Task: estimate the r2SCAN+rVV10 result for a single Si adatom on bare MgO(100).
Answer: distance to the nearest O atom (at its lowest site) 1.81 Å, height above the clean surface's outermost atom (at its lowest site) 1.90 Å, Bader charge (at its lowest site) 0.03 e and magnitude of its Hirshfeld spin moment (at its lowest site) 1.28 μB